Formula  Symmetry  Theory  Calculated electronic band gap [eV]
monoclinic mercury zinc selenide Hg2ZnSe3  C2, No. 5  GW (G₀W₀@PBE)  1.25